DFT results

## theophrastite (H₂NiO₂), sheet, 4 layers
DFT-LDA results
energy of cleavage: 1.1 J/m²

## triclinic MnAlO₃ (P1̄, no. 2), point defect Zn_{Mn}, 1 in 6
r2SCAN meta-GGA results
unit cell dimension a: 4.816 Å
b-axis length: 4.900 Å
unit cell dimension c: 5.177 Å
average nearest-neighbor distance at the 5-coordinate dopant site: 2.063 Å
relative change in mean atomic volume: -1.098 %

## monoclinic ordered In₀.₅Ga₀.₅Se (Cm, no. 8), sheet, 2 layers
DFT-LDA results
remark: doubtful
IP: 5.7 eV

## monoclinic YSc₂AlN₄ (C2/m, no. 12), (010) surface plane, 4.8 Å film
DFT (PBE) results
surface energy per unit area: 2.3 J/m²